{"compound": "h-BN", "space_group": "P63/mmc, hexagonal", "system": "boron vacancy neighboring oxygen substituting for nitrogen, at the experimental lattice parameters, charge state -2", "method": "DFT (r2SCAN)", "mean QTAIM charge q(N) of 2 atoms 4.4 Å from the centre of the defect [e]": -2.20}
{"compound": "gas-phase reaction SiMe4 + HF → SiMe3F + CH4", "method": "PBE0-D3(BJ)", "remark": "not checked against measurements; the barrier from the reactants' complex may be much higher", "one-step activation enthalpy at 298 K relative to the separated reactants [kJ/mol]": 138.3, "entropy of the transition state relative to the separated reactants at 298 K and 1 bar, single step [J/(mol K)]": -131}
{"compound": "W((CH3)3CN)2(N(CH3)2)2 adsorbed on W(110)", "method": "detailed balance with unit sticking on rev-vdW-DF2", "remark": "this method missed its lab check on binding energies", "log10 of the thermal desorption rate constant k_des in s⁻¹ at 200 °C": -25.4, "log10 of the thermal desorption rate constant k_des in s⁻¹ at 300 °C": -16.9, "log10 of the thermal desorption rate constant k_des in s⁻¹ at 400 °C": -10.9}
{"compound": "CH2C(O)O* → CHC(O)O* + H* on Mo(321)", "method": "optB88-vdW//rev-vdW-DF2", "remark": "not checked against measurements", "energy change of the surface reaction, each species adsorbed on its own [eV]": -0.43}
{"compound": "cobalt silicide (CoSi2)", "space_group": "Fm-3m, cubic", "system": "tin substituting for cobalt, rich limits from the elemental reference phases or the onset of spontaneous vacancy formation, neglecting secondary compound phases", "method": "optB86b-vdW on r²SCAN geometries", "remark": "not checked against measurements", "dissolution energy of Sn from bulk Sn (Co-rich) [eV]": 3.99, "dissolution energy of Sn from bulk Sn (Si-rich) [eV]": 2.65}
{"compound": "beta-N4Si3", "system": "gallium substituting for silicon, charge 0, spin 1/2, about Cs symmetry, nucleus: N with 3 Si at 1.74 to 1.76 Å, 2.82 Å from the atom with the most spin, mean of 2 alike", "method": "PBEsol on HSE06 geometries", "¹⁴N Fermi contact hyperfine constant [MHz]": 4.35, "¹⁴N anisotropic hyperfine constant b (A∥ = a + 2b) [MHz]": 5.27, "¹⁴N quadrupole coupling constant e²qQ/h [MHz]": -1.32, "site spin magnetisation (Voronoi-cell integration) [electrons]": 0.101}
{"compound": "amorphous InGaO_x (In/Ga = 3/1)", "system": "O atom (bonded to 2 In and 1 Ga; 3.51 Å from the defect) at an O vacancy (charge +2; the missing O was bonded to 1 In and 2 Ga; nearest metals Ga at 2.0 Å, Ga at 2.1 Å, In at 2.2 Å, Ga at 3.2 Å and In at 3.2 Å)", "method": "DFT (r2SCAN)", "remark": "not checked against measurements; a learned potential made the glass; without the cell's charged background, about 0.2 eV higher per unit of positive charge; with the core hole its sign may differ", "ΔEB(O 1s, initial state) with respect to the pristine-film O average [eV]": -0.24, "change in the atom's initial-state O 1s binding energy on introducing the defect [eV]": -0.15}
{"compound": "Cu", "space_group": "Fm-3m, cubic", "system": "step along [1-10] on the (110) surface, one atomic layer in height, derived from (7 7 -1) without reconstruction, steps separated by terraces of width 12.5 Å", "method": "DFT (PBEsol)", "remark": "rough, as it depends on the slab's thickness; such dipoles came out smaller than the few measured ones", "electric dipole moment of one repeat length of step (positive for work function change ΔΦ < 0) [D]": -0.028}
{"compound": "Ni(cyclo[CCHCHCHCH])Cp adsorbed on Ni(111)", "method": "r²SCAN+rVV10//rev-vdW-DF2", "remark": "the same calculation in rev-vdW-DF2 missed its lab check", "energy of formation from Ni(s), CH4(g) and H2(g) [eV]": 11.05}
{"compound": "gas-phase reaction Mg(triaz)2 → Mg(triaz) + triaz", "system": "triaz: 1,3-diisopropyltriazenido", "method": "a collision-limit estimate on PBE0-D3(BJ)", "remark": "not checked against measurements", "log10 of an upper bound on the high-pressure rate constant in s⁻¹ at 200 °C": -23.6, "log10 of an upper bound on the high-pressure rate constant in s⁻¹ at 300 °C": -15.8, "log10 of an upper bound on the high-pressure rate constant in s⁻¹ at 400 °C": -10.2}
{"compound": "Ru(11-26) surface", "space_group": "P63/mmc, hexagonal", "system": "vicinal to (0001), no surface reconstruction", "method": "DFT (PBEsol)", "remark": "not checked against measurements", "work function Φ [eV]": 4.50, "measured": "Ru (hcp, P63/mmc): work function = 4.71 eV (298 K)"}
{"compound": "fluorinated monoclinic HfO2(001), with 7.6 bridging F per nm²", "system": "etch step *HfF2 + *O + HF(g) + H2O(g) → *HfF2-F + *O-H + H2O(g) (HF splitting its H-F bond over HfF2 and O, with H2O as the proton's relay), periodic surface cell, 1.06 nm² in area", "method": "r²SCAN+rVV10", "remark": "the surface is metastable, as it has a lower form", "zero-point-energy correction to the reactant co-adsorption energy before reaction [eV]": 0.18, "zero-point contribution to the reaction energy with reactants and products both at infinite separation [eV]": 0.10}